the aqueous cleavage of the Ge-Cl bond of Ge(OH)3-Cl by water, 3 further explicit waters, in pure water, associative path
functional: LC-ωPBE-D3(BJ)/SMD//B3LYP-D4
remark: this method missed its lab check; in ωB97M-V/SMD it lies below a neighboring minimum, so is no barrier from that side
G(TS2) − G(separated reactants) for H transfer at 25 °C: 19.1 kJ mol⁻¹

unimolecular decomposition of NiCl2(NH3)(g) to NiCl(NH3)(g) and Cl(g)
functional: PBE0-D3(BJ)//ωB97X-D3(BJ)
remark: not checked against measurements
BDE(0 K): 3.35 eV

ruthenium film growth reaction RuCl4(g) + 4 Al(CH3)3(g) → Ru(s) + 4 Al(CH3)2Cl(g) + 4 CH3(g)
functional: optB88-vdW//rev-vdW-DF2
remark: this method missed its lab check, putting depositions too far uphill
reaction energy (electronic): 0.43 eV
reaction Gibbs energy at 200 °C with all gaseous species at partial pressures of 1 bar: -1.87 eV
reaction Gibbs energy at 300 °C with all gaseous species at partial pressures of 1 bar: -2.29 eV
reaction Gibbs energy at 400 °C with all gaseous species at partial pressures of 1 bar: -2.70 eV

the gas-phase reaction Hf(iBu)4 → Hf(iBu)3 + iBu
functional: a collision-limit estimate on ωB97M-V//PBE0-D3(BJ)
remark: not checked against measurements
upper bound on log10(k∞/s⁻¹) at 200 °C: -16.2
upper bound on log10(k∞/s⁻¹) at 300 °C: -9.7
upper bound on log10(k∞/s⁻¹) at 400 °C: -5.1

cubic GaRhLi2 (space group No. 216)
functional: DFT-r2SCAN
remark: not checked against measurements
open-sheet share of the Fermi surface area: 52 %
Sh,closed/SFS (area ratio, closed hole pockets to total Fermi surface): 37 %
Se,closed/SFS (area ratio, closed electron pockets to total Fermi surface): 11 %

TiO2 in the rutile structure, (100) film at -3% biaxial strain, space group Pnnm, the ideal rutile cell's axes, single domain at 0 K and fixed strain
functional: DFT-PBEsol
remark: the same calculation in r2SCAN+rVV10 missed its lab check; undoped rutile TiO2 comes out much too soft
Tr(ε_static)/3: 208
static dielectric constant εs normal to the film plane: 273
static relative permittivity along the a axis: 273
static permittivity εb: 123
static dielectric constant along c: 229

TeF6(OH)⁻ (aq), seven-coordinate pentagonal bipyramid, singlet spin state
functional: ωB97M-V/SMD//B3LYP-D4 with no outer waters
Te IAO atomic charge: 3.02 e
mean IAO charge of the coordinated fluorine atoms: -0.61 e
intrinsic atomic orbital (IAO) charge of the hydroxo ligand: -0.39 e
highest IAO charge on any H atom: 0.437 e

hydroxylated α-Al2O3(0001) slab with 15.3 bridging OH per nm² of surface, ordered monolayer of the silanetriol C11H26O4Si (O-H* + R-Si(OH)3 → O-Si(OH)2R* + H2O, R = 11-hydroxyundecyl), 1-molecule cell, 5.11 molecules/nm²
functional: BEEF-vdW on rev-vdW-DF2 geometries
remark: not checked against measurements; the silanes aren't cross-linked
average reaction energy per adsorbate (uncoated surface and gas as reference, negative = favourable): -0.24 eV

CuAu-I ordered InGaAs2 (space group P-4m2), vacancy of Ga, net spin 1 μB at charge -2 and 0 μB at charge -3
functional: DD-r²SCAN
remark: such values missed their lab check
emission bandwidth at 0 K for hole capture by a center of charge -3: 0.07 eV

a free-standing (001) film of 6 cation layers cut from polar orthorhombic (Pca21) HfO2, polar axis c, with 2 × (O replaced by 2 F) on each face per 26 Å² cell, faces named by its polarization as cut
functional: r²SCAN+rVV10
remark: not checked against measurements; the film left that phase as it relaxed, and what it became depends on the search
percent change in the distance between cation planes 1 and 2 with respect to the bulk (counting from the positively polarized surface): 11.6 %
percent change in the distance between cation planes 2 and 3 with respect to the bulk (counting from the positively polarized surface): -8.4 %
percent change in the distance between cation planes 3 and 4 with respect to the bulk (counting from the positively polarized surface): 12.0 %
percent change in the distance between cation planes 4 and 5 with respect to the bulk (counting from the positively polarized surface): -8.4 %
percent change in the distance between cation planes 5 and 6 with respect to the bulk (counting from the positively polarized surface): 11.6 %

elementary step *MoOCl4 + *AlH3 → *AlH3Cl + *MoOCl3 on the Mo(110) surface
functional: r²SCAN+rVV10//rev-vdW-DF2
remark: the same calculation in rev-vdW-DF2 missed its lab check; the barrier may be far too high, as the path may not begin at the reactant's lowest pose; only an estimate, as no saddle converged
E_act vs. separately adsorbed reactants: 0.75 eV

the gas-phase dissociative ionization e⁻ + AlH(OSiMe3) → AlH + OSiMe3⁺ (rearranged) + 2 e⁻
functional: ωB97M-V//ωB97X-D3(BJ)
remark: not checked against measurements
thermochemical onset at 0 K: 10.05 eV

F_O in low-density a-InGaZnO4 (5.24 g/cm³), charge -1, as a fluoride ion, with two electrons trapped near it, with F bonded to Zn at 1.92 Å, Zn at 2.35 Å, In at 2.41 Å
functional: DFT-r2SCAN
remark: a learned potential made the glass; in a larger cell the conduction band may take its electrons
highest harmonic wavenumber of the defect with the host atoms frozen: 367 1/cm
Bader effective charge of that F: -0.79 e

bare W(110) slab, tetrakis(tert-butoxo)hafnium adsorbed on a full inhibitor layer of butanethiol (bound by BuSH → C4H9* + S* + ½ H2; 2.7 per nm²), 1.48 nm² surface unit cell, gas-phase pressure of 10 Pa
functional: transition-state theory on optB88-vdW//r²SCAN+rVV10
remark: not checked against measurements; the inhibitors move aside, over an unknown barrier; with estimated vibrations
lg θeq for molecular adsorption at 250 °C, with no reactions considered: -5.4

interstitial Y in amorphous SiO2, charge state q = 0, lowest-energy site per supercell, averaged over supercells
functional: HSE06 on r²SCAN geometries
remark: not checked against measurements; a learned potential made the glass
dissolution energy with respect to a free Y atom: -3.56 eV

an O vacancy with added 2 H near the interface of amorphous HfO2 on amorphous In2O3, 5.4 Å into the amorphous HfO2 from interface 1
functional: DFT-HSE06
remark: one site in one model; the passivant doesn't stay bonded at the defect
net magnetic moment (spin only) in charge state +4: 0.00 μ_B